DFT results

Task: estimate the optB88-vdW//r2SCAN+rVV10 result for the reaction MoOF4 → MoOF3* + F* at a full inhibitor layer of butanethiol (bound by BuSH → C4H9S* + ½ H2; 6.1 per nm²) on bare W(110) (1.48 nm² cell) (remark: not checked against measurements; the top may be a constrained point on the way into the layer).
Answer: transition-state energy (relative to the separated reactants) 0.71 eV and shift of the transition-state energy by the inhibitor (inhibited less uninhibited surface, each at its best site) 4.26 eV

Task: estimate the r2SCAN+rVV10 result for the reaction LaCp3 → C15H14La* + H* (by C-H scission, on the surface's metal atoms; LaCp3 = tris(cyclopentadienyl)lanthanum) on clean TiN(100) (supercell area of 1.16 nm²) (remark: not checked against measurements).
Answer: reaction energy (from the separated reactants to the adsorbed products) -1.32 eV

Q: What does rev-vdW-DF2//r2SCAN+rVV10 give for the reaction MoO2Cl2 → MoO2Cl* + Cl* at a full inhibitor layer of butanethiol (bound by BuSH → C4H9S* + ½ H2; 5.6 per nm²) on pristine Cu(110) (supercell area of 1.08 nm²) (remark: not checked against measurements; the inhibitors move aside, over an unknown barrier)?
A: The reaction energy (from the separated reactants to the adsorbed products) is 0.01 eV.

Task: estimate the transition-state theory on rev-vdW-DF2//r2SCAN+rVV10 result for the reaction CHO2* + H2 → HCOOH + H* at a full inhibitor layer of HCOOH (bound by HCOOH → CHO2* + ½ H2; 7.2 per nm²) on pristine Mo(110) (1.54 nm² surface unit cell, gas-phase pressure of 10 Pa) (remark: r2SCAN+rVV10 missed its lab check on layers' densities and losses; a lower path may exist; the saddle may be that of another motion).
Answer: log10 of the net rate per site in s⁻¹, ignoring competing reactions (150 °C) -15.2, log10 of the net rate per site in s⁻¹, ignoring competing reactions (250 °C) -11.7, log10 of the net rate per site in s⁻¹, ignoring competing reactions (350 °C) -9.3 and log10 of the net rate per site in s⁻¹, ignoring competing reactions (450 °C) -7.6

Task: estimate the HSE06-D3(BJ)//r2SCAN+rVV10 result for the reaction C7H18NO3Si* + H* → C7H19NO3Si at a full inhibitor layer of (3-aminopropyl)triethoxysilane (bound by APTES + H* → SiC7H18NO2* + C2H6O; 0.9 per nm²) on amorphous Al2O3 with 7.2 OH/nm² (supercell area of 1.11 nm²) (remark: r2SCAN+rVV10 missed its lab check on layers' densities and losses; one patch of a glass that a learned potential made; the slab has a lower form).
Answer: activation barrier 0.81 eV, largest barrier from a minimum on the path itself 0.91 eV, reaction energy (to the adsorbed products) 0.70 eV, reaction energy (to the separated products) 2.78 eV and desorption energy of the gaseous product 2.07 eV

Q: What does r2SCAN+rVV10 give for the reaction Mo(PhEt)* + H2 → MoH(PhEt·H)* on AlN(0001), with NH2 on three in four of the top Al atoms and NH3 on the rest, carrying the product of Mo(PhEt)2 → Mo(PhEt)* + PhEt (1.00 nm² cell) (remark: not checked against measurements; a higher saddle may lie on the way; a lower path may exist; its electronic state is in doubt; the polar slab has an unscreened field; the precursor's own reaction is doubtful; the reference surface relaxed to a lower form)?
A: The transition-state energy (relative to the separated reactants) is 0.70 eV.

Task: estimate the r2SCAN+rVV10 result for the reaction RuCp2 → Ru(C5H5)* + C5H5* (RuCp2 = bis(cyclopentadienyl)ruthenium) on hydroxylated m-HfO2(-111) (2.3 terminal OH/nm², 2.3 bridging OH/nm²) (supercell area of 1.31 nm²) (remark: this method missed its lab check on barriers; the adsorbed and transition states count from slightly different forms of the surface).
Answer: activation barrier (from the adsorbed state) 1.99 eV

Task: estimate the r2SCAN+rVV10 result for tricarbonyl(trimethylenemethane)ruthenium adsorbed on a full inhibitor layer of bis(dimethylamino)dimethylsilane (bound by SiMe2(NMe2)2 + H* → SiC4H12N* + C2H7N; 2.0 per nm²), less one molecule per cell, on amorphous MoO3 with an OH density of 4.1 nm⁻², as a model of native Mo oxide (supercell area of 1.46 nm²) (remark: not checked against measurements; one patch of a glass that a learned potential made; the reference layer relaxed to a lower form).
Answer: molecular adsorption energy (negative if bound) -0.87 eV

Q: What does transition-state theory on optB88-vdW//r2SCAN+rVV10 give for tricarbonyl(trimethylenemethane)ruthenium adsorbed on a full inhibitor layer of octylphosphonic acid (bound by OctPO3H2 → PC8H18O3* + ½ H2; 5.7 per nm²), less one molecule per cell, on pristine Ru(0001) (1.57 nm² surface unit cell, gas-phase pressure of 10 Pa) (remark: not checked against measurements; the reference layer relaxed to a lower form; with estimated vibrations)?
A: The log10 of the equilibrium fractional coverage by the intact molecule, ignoring reactions (250 °C) is -6.4.

Task: estimate the r2SCAN+rVV10 result for the reaction [C4H12NSi]* + Mo(MeCp)(CO)2(NO) → [C4H12NSi]Mo(MeCp)(CO)(NO)* + CO (Mo(MeCp)(CO)2(NO) = dicarbonyl(methylcyclopentadienyl)(nitrosyl)molybdenum) at a full inhibitor layer of bis(dimethylamino)dimethylsilane (bound by SiMe2(NMe2)2 + H* → SiC4H12N* + C2H7N; 2.1 per nm²) on amorphous SiO2 with 4.1 OH/nm² (supercell area of 1.45 nm²) (remark: an unconfirmed saddle; one patch of a glass that a learned potential made; the slab has a lower form).
Answer: Bader charge of the reacting N atom at the transition state -1.45 e, Bader charge of the reacting Mo atom at the transition state 1.54 e and Bader charge of the reacting C atom at the transition state 0.99 e

Task: estimate the transition-state theory on HSE06-D3(BJ)//r2SCAN+rVV10 result for the reaction O-H* + Hf(NMe2)4 → O-Hf(NMe2)3* + HNMe2 (Hf(NMe2)4 = tetrakis(dimethylamido)hafnium) at a full inhibitor layer of aniline (bound by aniline + OH* → C6H6N* + H2O; 3.3 per nm²), less one molecule per cell, on hexagonal-phase La2O3(0001) hydroxylated to 10.0 OH groups/nm² (1.20 nm² surface unit cell, gas-phase pressure of 10 Pa) (remark: not checked against measurements; the slab has a lower form; the surface has many forms, and lower ones may exist; with estimated vibrations).
Answer: log10 of the rate constant of the reaction from the adsorbed state in s⁻¹ (250 °C) -0.5

Task: estimate the r2SCAN+rVV10 result for the reaction Mo(NMe2)4 → C8H23MoN4* + H* (by C-H scission; Mo(NMe2)4 = tetrakis(dimethylamido)molybdenum) on disordered RuO2 layer on Ru(0001), with 3.8 OH per nm² (a model of ruthenium's native oxide) (1.57 nm² cell) (remark: one patch of a glass that a learned potential made).
Answer: Bader charge of the reacting Ru atom at the transition state 1.20 e, Bader charge of the reacting C atom at the transition state 0.63 e and Bader charge of the reacting H atom at the transition state -0.09 e

Q: What does r2SCAN+rVV10 give for bis(ethylcyclopentadienyl)ruthenium adsorbed on a full inhibitor layer of butanethiol (bound by BuSH → C4H9S* + ½ H2; 6.5 per nm²), less one molecule per cell, on bare NiAl(110) (0.92 nm² cell) (remark: the reference layer relaxed to a lower form)?
A: The shortest distance from the molecule's C to an inhibitor's H is 2.73 Å, the height of the precursor's Ru above the undisturbed layer's top heavy atom is 2.5 Å and the net Bader charge of the adsorbed molecule is 0.01 e.

Q: What does rev-vdW-DF2//r2SCAN+rVV10 give for the reaction Ge-H* + Ru(EtCp)2 → Ge-Ru(EtCp)* + EtCpH (Ru(EtCp)2 = bis(ethylcyclopentadienyl)ruthenium) on H-capped germanium (100)-(2×1) surface, one H on each atom of the dimers (supercell area of 1.28 nm²) (remark: r2SCAN+rVV10 missed its lab check on barriers; a lower path may exist)?
A: The activation barrier (from the adsorbed state) is 1.42 eV and the transition-state energy (relative to the separated reactants) is 0.81 eV.

Q: What does transition-state theory on r2SCAN+rVV10 (no better than guessing on published processes) give for the initial uptake of tetraisopropoxohafnium with no inhibitor on clean Cu(111) surface versus an a-Al2O3 surface with 7.2 OH groups per nm² (10 Pa precursor partial pressure) (remark: this method missed its lab check on sticking probabilities; first steps on ideal surfaces, not a film's selectivity; one patch of a glass that a learned potential made; the slab has a lower form; this approach missed its lab check on selectivity; uptake on Al2O3 may be too high; uptake on Cu(111) may be too high)?
A: The log10 of the uptake rate on Cu(111) over that on Al2O3 (350 °C) is 0.0.

Q: What does r2SCAN+rVV10 give for H2 adsorbed on Cu2O(100) with 5.6 bridging OH per nm² (a model of copper's native oxide), carrying the product of Ru(C6H6)(chd) → C12H13Ru* + H* (by C-H scission, and then H2O leaves to the gas, taking the surface's OH with it) (supercell area of 1.43 nm²) (remark: not checked against measurements; the precursor's own reaction is doubtful)?
A: The molecular adsorption energy (negative if bound) is -0.10 eV.

Q: What does transition-state theory on r2SCAN+rVV10 (no better than guessing on published processes) give for the initial uptake of tris(acetylacetonato)ruthenium with no inhibitor on bare W(110) versus amorphous Si3N4 with 4.3 NH2 and 4.3 NH per nm² (precursor at 10 Pa) (remark: this method missed its lab check on sticking probabilities; first steps on ideal surfaces, not a film's selectivity; one patch of a glass that a learned potential made; the slab has a lower form; this approach missed its lab check on selectivity; uptake on W(110) may be too high)?
A: The log10 of the uptake rate on W(110) over that on Si3N4 (150 °C) is 14.2, the log10 of the uptake rate on W(110) over that on Si3N4 (250 °C) is 13.0 and the log10 of the uptake rate on W(110) over that on Si3N4 (350 °C) is 12.1.

Q: What does transition-state theory on rev-vdW-DF2//r2SCAN+rVV10 give for the reaction aniline → C6H6N* + H* (by C-H scission, on the surface's metal atoms) on bare cubic TaN(100), distorted (1.54 nm² cell, gas at 10 Pa) (remark: this method missed its lab check on sticking probabilities; a structure isn't fully relaxed; assumes that the H is carried off; its electronic state is in doubt; the ideal slab's distortion is peculiar to this cell)?
A: The log10 of the net rate per site in s⁻¹, ignoring competing reactions (150 °C) is -1.4, the log10 of the net rate per site in s⁻¹, ignoring competing reactions (250 °C) is 1.5, the log10 of the net rate per site in s⁻¹, ignoring competing reactions (350 °C) is 3.4 and the log10 of the net rate per site in s⁻¹, ignoring competing reactions (450 °C) is 4.1.

Q: What does transition-state theory on r2SCAN+rVV10 give for the reaction Ru(C6H6)(chd·H)* + H2 → Ru(chd·H)(H2)* + C6H6 (with the co-reactant's H-H bond parted) on amorphous WO3 with 4.1 OH per nm² (a model of tungsten's native oxide), carrying the product of O-H* + Ru(C6H6)(chd) → O-Ru(C6H6)(chd·H)* (1.46 nm² surface unit cell, gas-phase pressure of 10 Pa) (remark: not checked against measurements; a higher saddle may lie on the way; a lower path may exist; an unconfirmed saddle; one patch of a glass that a learned potential made; with estimated vibrations)?
A: The Arrhenius activation energy of the reaction from the adsorbed state (250 °C) is 0.46 eV, the log10 of the prefactor of the reaction from the adsorbed state in s⁻¹ (250 °C) is 11.6, the log10 of the rate constant of the reaction from the adsorbed state in s⁻¹ (250 °C) is 7.1 and the log10 of the reaction probability per collision (250 °C) is -5.1.

Task: estimate the HSE06-D3(BJ)//r2SCAN+rVV10 result for the reaction N-H* + Ru(tmm)(CO)3 → N-Ru(CO)3(tmm·H)* (Ru(tmm)(CO)3 = tricarbonyl(trimethylenemethane)ruthenium) at a full inhibitor layer of octylphosphonic acid (bound by OctPO3H2 + NH2* → PC8H18O3* + NH3; 4.3 per nm²), less one molecule per cell, on a-Si3N4 with 4.3 NH2/nm² and 4.3 NH/nm² (supercell area of 1.16 nm²) (remark: not checked against measurements; a lower path may exist; energies may be too low, as the slab itself rearranged; from a constrained structure, not a true saddle; its edge-sharing tetrahedra may be unusually reactive; one patch of a glass that a learned potential made; the reference layer relaxed to a lower form; the slab has a lower form).
Answer: transition-state energy (relative to the separated reactants) 5.28 eV, activation barrier (from the adsorbed state) 5.95 eV and shift of the transition-state energy by the inhibitor (inhibited less uninhibited surface, each at its best site) 4.93 eV

Q: What does transition-state theory on r2SCAN+rVV10 give for bis(acetylacetonato)dicarbonylruthenium adsorbed on pristine Co(0001) (supercell area of 1.47 nm²) (remark: crowded by its periodic images; the adsorbed molecule has a nearly broken bond)?
A: The Arrhenius activation energy of molecular desorption (250 °C) is 2.42 eV, the log10 of the prefactor of molecular desorption in s⁻¹ (250 °C) is 21.7, the log10 of the rate constant of molecular desorption in s⁻¹ (150 °C) is -7.1, the log10 of the rate constant of molecular desorption in s⁻¹ (250 °C) is -1.6, the log10 of the rate constant of molecular desorption in s⁻¹ (350 °C) is 2.1 and the log10 of the rate constant of molecular desorption in s⁻¹ (450 °C) is 4.8.

Q: What does transition-state theory on r2SCAN+rVV10 give for the reaction Ru(cymene)(chd·H)* + H2 → RuH(cymene)(chd·H)* + H* (with that H on an atom that held the fragment) on a-Ta2O5 (4.7 OH nm⁻²) bearing O-Ru(cymene)(chd·H)* from O-H* + Ru(cymene)(chd) → O-Ru(cymene)(chd·H)* (1.27 nm² surface unit cell, gas-phase pressure of 10 Pa) (remark: not checked against measurements; a lower path may exist; one patch of a glass that a learned potential made; the slab has a lower form; with estimated vibrations)?
A: The log10 of the prefactor of the reaction from the adsorbed state in s⁻¹ (250 °C) is 11.7 and the log10 of the rate constant of the reaction from the adsorbed state in s⁻¹ (250 °C) is 1.4.